DFT results

1. free pair of neutral phosphorus and nickel atoms, spin-polarized (unrestricted), lowest state found: scalar-relativistic r2SCAN (remark: spin-contaminated, so the true ground state's may differ) excess of α over β electrons at an interatomic distance of 0.35 Å 1
2. free pair of neutral calcium and tantalum atoms, spin-polarized (unrestricted), lowest state found: scalar-relativistic CCSD(T) (remark: unlike r2SCAN's) excess of α over β electrons at an interatomic distance of 1.6 Å 1, excess of α over β electrons at an interatomic distance of 1.8 Å 1, excess of α over β electrons at an interatomic distance of 2 Å 1
3. an isolated pair of neutral Al and Si atoms, lowest electronic state found, spin-unrestricted: scalar-relativistic r2SCAN excess of α over β electrons at an interatomic distance of 0.5 Å 1, excess of α over β electrons at an interatomic distance of 0.6 Å 1, excess of α over β electrons at an interatomic distance of 0.7 Å 1, excess of α over β electrons at an interatomic distance of 0.8 Å 1, excess of α over β electrons at an interatomic distance of 0.9 Å 1, excess of α over β electrons at an interatomic distance of 1 Å 1
4. free pair of neutral technetium and palladium atoms, spin-polarized (unrestricted), lowest state found: scalar-relativistic ωB97M-V (remark: unlike r2SCAN's) excess of α over β electrons at an interatomic distance of 0.8 Å 5, excess of α over β electrons at an interatomic distance of 1 Å 1, excess of α over β electrons at an interatomic distance of 1.6 Å 1